Crystal, System, Method, Remark, Quadrupole coupling C_Q of ¹⁷O [MHz]
a-InGaZnO4 model prepared by cooling at 3 K/ps, "O atom (bonded to 2 Ga and 1 Zn; 3.94 Å from the defect) at an O vacancy holding two H (charge 0; as two H on metals; the missing O was bonded to 2 In and 1 Zn; nearest metals In at 2.0 Å, In at 2.1 Å, Zn at 2.2 Å, Ga at 2.9 Å and Zn at 3.3 Å)", HSE06 on r²SCAN geometries, "such values missed their lab check; a learned potential made the glass; the sign means little, as η is near 1", -4.86